Calculated properties

## Ba8Pt3Ag (space group R-3m)
r2SCAN+rVV10 results
remark: metallic, and in good metals electrons carry most of the heat
K/G: 2.27
longitudinal speed of sound: 2.04 km s⁻¹
transverse sound velocity: 1.07 km s⁻¹
Debye velocity: 1.20 km s⁻¹
Debye temperature: 100 K
lower limit of lattice thermal conductivity: 0.18 W m⁻¹ K⁻¹

## La5Y2In (space group Fmm2)
r2SCAN results
remark: metallic, and in good metals electrons carry most of the heat
K/G: 1.87
longitudinal speed of sound: 3.11 km s⁻¹
transverse sound velocity: 1.74 km s⁻¹
Debye velocity: 1.93 km s⁻¹
Debye temperature: 178 K
lower limit of lattice thermal conductivity: 0.35 W m⁻¹ K⁻¹

## ZrRhAu2 (space group P4/nmm)
r2SCAN results
remark: metallic, and in good metals electrons carry most of the heat
K/G: 3.18
longitudinal speed of sound: 4.14 km s⁻¹
transverse sound velocity: 1.95 km s⁻¹
Debye velocity: 2.20 km s⁻¹
Debye temperature: 253 K
lower limit of lattice thermal conductivity: 0.67 W m⁻¹ K⁻¹

## CuNbO3F (space group P-1)
r2SCAN results
K/G: 2.12
longitudinal speed of sound: 5.57 km s⁻¹
transverse sound velocity: 3.00 km s⁻¹
Debye velocity: 3.35 km s⁻¹
Debye temperature: 430 K
lower limit of lattice thermal conductivity: 1.2 W m⁻¹ K⁻¹

## ScPt5Al2 (space group I4/mmm)
r2SCAN results
remark: metallic, and in good metals electrons carry most of the heat
K/G: 2.37
longitudinal speed of sound: 4.71 km s⁻¹
transverse sound velocity: 2.45 km s⁻¹
Debye velocity: 2.74 km s⁻¹
Debye temperature: 331 K
lower limit of lattice thermal conductivity: 0.88 W m⁻¹ K⁻¹

## GdPtSi (space group I41md)
r2SCAN results
remark: metallic, and in good metals electrons carry most of the heat
K/G: 2.91
longitudinal speed of sound: 4.26 km s⁻¹
transverse sound velocity: 2.07 km s⁻¹
Debye velocity: 2.32 km s⁻¹
Debye temperature: 253 K
lower limit of lattice thermal conductivity: 0.63 W m⁻¹ K⁻¹

## Zr2Pt9Ga (space group P4/mmm)
r2SCAN results
remark: metallic, and in good metals electrons carry most of the heat
K/G: 2.60
longitudinal speed of sound: 4.53 km s⁻¹
transverse sound velocity: 2.28 km s⁻¹
Debye velocity: 2.56 km s⁻¹
Debye temperature: 304 K
lower limit of lattice thermal conductivity: 0.80 W m⁻¹ K⁻¹

## SrRhSi (space group P4/nmm)
r2SCAN+rVV10 results
remark: metallic, and in good metals electrons carry most of the heat
K/G: 1.27
longitudinal speed of sound: 4.17 km s⁻¹
transverse sound velocity: 2.59 km s⁻¹
Debye velocity: 2.85 km s⁻¹
Debye temperature: 293 K
lower limit of lattice thermal conductivity: 0.62 W m⁻¹ K⁻¹

## Ag6SeF12 (space group R-3)
r2SCAN results
remark: metallic, and in good metals electrons carry most of the heat
K/G: 6.52
longitudinal speed of sound: 3.64 km s⁻¹
transverse sound velocity: 1.30 km s⁻¹
Debye velocity: 1.48 km s⁻¹
Debye temperature: 178 K
lower limit of lattice thermal conductivity: 0.57 W m⁻¹ K⁻¹

## Bi11Co2O20 (space group P1)
r2SCAN+U results
K/G: 1.54
longitudinal speed of sound: 3.15 km s⁻¹
transverse sound velocity: 1.86 km s⁻¹
Debye velocity: 2.06 km s⁻¹
Debye temperature: 243 K
lower limit of lattice thermal conductivity: 0.60 W m⁻¹ K⁻¹

## La8Sn5Te (space group I-4)
r2SCAN results
remark: metallic, and in good metals electrons carry most of the heat
K/G: 1.93
longitudinal speed of sound: 3.62 km s⁻¹
transverse sound velocity: 2.00 km s⁻¹
Debye velocity: 2.23 km s⁻¹
Debye temperature: 205 K
lower limit of lattice thermal conductivity: 0.41 W m⁻¹ K⁻¹

## SrHAsO4·H2O (space group Pbca)
r2SCAN results
K/G: 2.22
longitudinal speed of sound: 4.98 km s⁻¹
transverse sound velocity: 2.64 km s⁻¹
Debye velocity: 2.95 km s⁻¹
Debye temperature: 393 K
lower limit of lattice thermal conductivity: 1.1 W m⁻¹ K⁻¹

## YMg7 (space group I4/mmm)
r2SCAN results
remark: metallic, and in good metals electrons carry most of the heat
K/G: 1.87
longitudinal speed of sound: 5.57 km s⁻¹
transverse sound velocity: 3.11 km s⁻¹
Debye velocity: 3.47 km s⁻¹
Debye temperature: 358 K
lower limit of lattice thermal conductivity: 0.79 W m⁻¹ K⁻¹

## Sr3Ga2As4 (space group C2/c)
r2SCAN+rVV10 results
K/G: 1.71
longitudinal speed of sound: 4.27 km s⁻¹
transverse sound velocity: 2.45 km s⁻¹
Debye velocity: 2.72 km s⁻¹
Debye temperature: 271 K
lower limit of lattice thermal conductivity: 0.57 W m⁻¹ K⁻¹

## Ni4GaSb12 (space group Im-3)
r2SCAN results
remark: metallic, and in good metals electrons carry most of the heat
K/G: 2.38
longitudinal speed of sound: 4.08 km s⁻¹
transverse sound velocity: 2.12 km s⁻¹
Debye velocity: 2.37 km s⁻¹
Debye temperature: 248 K
lower limit of lattice thermal conductivity: 0.57 W m⁻¹ K⁻¹

## Ba4Au3Ga (space group Pmm2)
r2SCAN results
remark: metallic, and in good metals electrons carry most of the heat
K/G: 2.64
longitudinal speed of sound: 2.48 km s⁻¹
transverse sound velocity: 1.24 km s⁻¹
Debye velocity: 1.39 km s⁻¹
Debye temperature: 128 K
lower limit of lattice thermal conductivity: 0.26 W m⁻¹ K⁻¹